Simulation summary

La2SSe2 [P-6m2], neutral La vacancy (3-fold site), 35-atom cell, from the pure elements by MACE-MPA-0 (machine-learned potential) -> E<sub>form</sub> 5.22 eV
ordered AlAs<sub>0.5</sub>P<sub>0.5</sub> [P3m1, trigonal], neutral Li in an interstitial position, vs. pure elements, 36 atoms/cell by PBE+D3(BJ) (remark: doubtful: it includes the strain energy of another functional's geometry) -> E<sub>form</sub> 0.46 eV
CrSiTe3 [R-3], neutral Cr interstitial, 30-atom cell by rev-vdW-DF2 (remark: doubtful: the moment doesn't fit the electron count, so bands are partly filled on this k-mesh) -> total magnetization of the cell 21.83 μB, largest local magnetic moment (spin contribution) 3.546 μB
Na2CdSnS4 [I-42m], (001) surface, 16.4 Å film by PBEsol -> γ<sub>surf</sub> 0.77 J/m2
N1 Zr2 [P4<sub>2</sub>/mnm, tetragonal] by PBE -> D(E) averaged from about 0.4 eV below to about 0.4 eV above E<sub>F</sub> 0.511 states/eV per atom
Cr1 N3 Ti2 [P-3m1, trigonal], substitutional W impurity at the Cr site, substitution level 1/4 by PBEsol -> substitution energy E<sub>sub</sub> 0.83 eV
Cu3 Li1 [I4/mmm, tetragonal], (100) surface plane, thickness t = 9.1 Å by PBE -> γ<sub>surf</sub> 1.09 J/m2
Co1 W1 [P-6m2, hexagonal], (11-20) surface plane, thickness t = 4.0 Å by r2SCAN -> magnetic moment per atom 0.83 μB/atom